First-principles data

Q: What does DFT (PBEsol) give for PrMn2Ge2 (space group I4/mmm) (remark: doubtful)?
A: The average bond length from Ge to its 5 closest atoms is 2.453 Å.

Task: estimate the DFT (r2SCAN) result for Ca2Au2Ag2Si3Ge (space group C2).
Answer: average bond length from Ge to its 5 closest atoms 2.595 Å and average bond length from Si to its 5 closest atoms 2.514 Å

Q: What does DFT (r2SCAN) give for Zr2Cu4Si3Ge (space group Amm2)?
A: The average bond length from Ge to its 5 closest atoms is 2.387 Å.